crystal  symmetry  method  electron band mass [m_0]
BaYS2F  P4/mmm  rMGGAC  0.40
Pb₃Sn₂SeTe₄  R3m  TASK  0.23